Calculated properties

crystal  symmetry  theory  elastic shear modulus [GPa]  Young's modulus [GPa]
In3CrF6  R-3  r2SCAN+U  9  24
NiAs-type PtSb  P63/mmc  r2SCAN+rVV10  36  99